First-principles data

In experiments on BeSO4 (I-4), the density is 2.5 g/cm³ (tetragonal, 298 K). According to r²SCAN+rVV10, alpha-BeSO4 has a ρ of 2.58 g/cm3, a formation energy ΔE_cp relative to the most competing phases of -174 meV/atom and a cohesive energy E_c of 5.08 eV atom⁻¹.

According to phonons alone in r²SCAN, at 300 K, Sc2SnTe (space group P-6m2, hexagonal) has an electron mean free path λ at room temperature (r2SCAN) of 12.9 nm.

According to r2SCAN, Nb4CoBe (space group P4/mbm, tetragonal) has a mean atomic volume of 15 Å³ per atom.

According to Boltzmann equation in PET-OMAD, on a structure that the potential relaxed and DFT didn't, BaPtI6 (space group C2/c) (temperature: 300) has an average lattice thermal conductivity at room temperature from the Boltzmann transport equation with a machine-learned potential of 0.24 W/(m K), a highest principal lattice thermal conductivity at room temperature from the Peierls–Boltzmann equation with a machine-learned force field of 0.31 W/(m K), a lowest directional lattice thermal conductivity at room temperature from the Boltzmann transport equation with a machine-learning interatomic potential of 0.20 W/(m K), a max-to-min anisotropy ratio of the phonon thermal conductivity at room temperature from BTE calculations with a machine-learned force field of 1.51, an average lattice thermal conductivity without isotope scattering at room temperature from the Boltzmann transport equation with a machine-learned interatomic potential of 0.24 W/(m K) and a mode-averaged relative phonon linewidth ⟨Γ/ω⟩ (MLFF + BTE, 300 K) of 6.7 %.